Simulation summary

[HSE06 (relaxed in HSE06)] H_i in a-In-Ga-O (In:Ga = 1:2), 180-atom sample no. 7, Fermi level at the conduction band minimum, against ½H2 (remark: a learned potential made the glass; the activation energy is too high, to judge by measurements): lowest formation energy plus long-range migration barrier (charge +1) = 0.52 eV
[rev-vdW-DF2] an adlayer of MeCp on Sc/Si-terminated ScSi(010) (axes c < a < b), 1.16 nm² cell: work function (3.4 per nm²) = 3.65 eV, mean Bader charge per adsorbate (3.4 per nm²) = -0.70 e, work function (4.3 per nm²) = 4.03 eV, mean Bader charge per adsorbate (4.3 per nm²) = -0.65 e
[r2SCAN+rVV10] 8-formula-unit cell of α-PbO2-phase TiO2 containing 1 La and 1 P in place of Ti atoms, lowest arrangement found, stress-free, space group P1 (remark: not checked against measurements; the α-PbO2-type cell is probably only metastable; the α-PbO2-type cell is partly reconstructed; the α-PbO2-type cell's phonons weren't tested): shortest lattice constant = 4.876 Å, middle lattice constant = 5.215 Å, longest lattice constant = 5.706 Å, volume per formula unit = 35.67 Å³, largest displacement from an ideal site = 1.05 Å
[r2SCAN-D4//ωB97X-D3(BJ)] SiCl3(OCH2CF3) → SiCl3 + OCH2CF3 (gas phase) (remark: not checked against measurements): bond dissociation energy at 0 K = 4.66 eV
[optB88-vdW//rev-vdW-DF2] Co(CH2CHCH2)(CO)3* dissociation to Co(CO)3* + CH2CHCH2* on CoSi2(111)-Si (remark: the same calculation in rev-vdW-DF2 missed its lab check; an adsorbed state has a lower form, perhaps behind a barrier; DFT didn't follow the whole path): activation barrier from the adsorbed reactant = 0.86 eV
[rev-vdW-DF2//r2SCAN+rVV10] clean Mo(110) surface, reaction Mo(MeCp)(CO)2(NO) → O* + C8H7MoNO2* (Mo(MeCp)(CO)2(NO) = dicarbonyl(methylcyclopentadienyl)(nitrosyl)molybdenum) at a full inhibitor layer of acetylacetone (enol) (bound by Hacac → C5H7O2* + ½ H2; 3.3 per nm²), less one molecule per cell,, 1.54 nm² cell (remark: not checked against measurements; a spectator ligand has slipped on or left its metal; from a constrained structure, not a true saddle): transition-state energy (relative to the separated reactants) = -0.55 eV, shift of the transition-state energy by the inhibitor (inhibited less uninhibited surface, each at its best site) = 5.60 eV
[ωB97M-V without VV10//ωB97X-D3(BJ)] gaseous InMe(hfac), name: (hexafluoroacetylacetonato)(methyl)indium (remark: not checked against measurements): mean static electronic polarizability = 19.4 Å³
[r2SCAN+rVV10] CuCl2(001), 1.67 nm² cell (remark: a lower magnetic state may exist): highest occupied level of the slab (relative to vacuum) = -7.12 eV, lowest unoccupied level of the slab (relative to vacuum) = -6.25 eV
[r2SCAN+rVV10] HexSH adsorbed on Si(100)-(2×1), with one OH and one H on each dimer, and every OH on the same side of the row, coverage 0.85 per nm², intact: shortest hydrogen bond (S-H···O, from the adsorbate's H to the acceptor) = 2.18 Å
[transition-state theory on optB88-vdW//r2SCAN+rVV10] clean TiN(100), reaction MoO2Br2 → MoO2Br* + Br* at a full inhibitor layer of butanethiol (bound by BuSH → C4H9S* + ½ H2; 5.6 per nm²), 1.78 nm² cell, gas at 10 Pa (remark: not checked against measurements; from a constrained structure, not a true saddle; other bonds change too; the inhibitors move aside, over an unknown barrier; the reference layer relaxed to a lower form; the top may be a constrained point on the way into the layer; with estimated vibrations): Arrhenius activation energy of the reaction from the adsorbed state (400 °C) = 1.38 eV, log10 of the rate constant of the reaction from the adsorbed state in s⁻¹ (400 °C) = 2.3, log10 of the reverse rate constant in s⁻¹ (400 °C) = -1.0, log10 of the forward rate per site in s⁻¹, ignoring the reverse reaction (400 °C) = -8.1
[r2SCAN+rVV10] divacancy formed by removing two neighbouring Te atoms from the same plane of a free-standing 2H-MoTe2 monolayer (remark: such values missed their lab check): transition level above valence band (+1/0) = -0.12 eV, transition level below conduction band (+1/0) = 1.29 eV, transition level relative to the vacuum level (+1/0) = -5.19 eV, transition level above valence band (0/-1) = 0.68 eV, transition level below conduction band (0/-1) = 0.49 eV, transition level relative to the vacuum level (0/-1) = -4.39 eV
[r²SCAN] nitrogen-on-oxygen substitutional defect in amorphous indium-gallium-zinc oxide (In:Ga:Zn molar ratio of 4:1:1), charge -1, as a nitride ion, with N bonded to Ga at 2.03 Å, Zn at 2.22 Å, In at 2.34 Å, In at 2.39 Å, In at 2.40 Å, In at 2.58 Å (remark: a learned potential made the glass): highest harmonic wavenumber of the defect's atoms, with the host held = 521 cm-1, Bader charge of that N = -1.63 e
[r2SCAN+rVV10] a-SiO2 surface at a coverage of 4.1 OH/nm², band of the Si-O stretch of OH bonded to Si (mixed with the motion of the slab's own bonds; the lower in wavenumber of 2 such; one mode per cell) at the reacting site before the step O-H* + Si2Cl6 → O-Si(SiCl3)Cl2* + HCl (SiCl3 = trichlorosilyl), 1.5 nm² cell (remark: such values missed their lab check in r2SCAN+rVV10; one small patch, and a learned potential made the glass; less sure, as it couples to atoms that were held): harmonic wavenumber = 924 cm-1, harmonic wavenumber with D in place of H = 907 cm-1
[transition-state theory on r2SCAN+rVV10] amorphous MoO3 with 4.1 OH/nm² (model of the native oxide on Mo), reaction O-H* + Hf(NMe2)4 → O-Hf(NMe2)3* + HNMe2 (Hf(NMe2)4 = tetrakis(dimethylamido)hafnium) at a full inhibitor layer of acetic acid (bound by AcOH + OH* → C2H3O2* + H2O; 4.1 per nm²), less one molecule per cell,, 1.46 nm² cell, gas at 10 Pa (remark: not checked against measurements; a structure isn't fully relaxed; one patch of a glass that a learned potential made; the reference layer relaxed to a lower form; with estimated vibrations): Arrhenius activation energy of desorption of the gaseous product (250 °C) = 0.83 eV, log10 of the prefactor of desorption of the gaseous product in s⁻¹ (250 °C) = 18.8, log10 of the rate constant of desorption of the gaseous product in s⁻¹ (250 °C) = 10.8
[HSE] cubic zinc telluride [F-43m, #216], point defect W_Zn: highest stable charge = 2 e, lowest stable charge = -1 e
[DD-r2SCAN] anatase titanium(IV) oxide [I41/amd, #141], point defect Fe_Ti, in its lowest form at each charge (remark: the supercell may bias an open shell's anisotropy; not checked against measurements): slope of the formation energy with tensile biaxial strain in the (001) plane (charge -1, Fermi level at the valence band top) = -61 meV/%, slope of the formation energy with tensile strain under uniaxial stress along [100] (charge -1, Fermi level at the valence band top) = -24 meV/%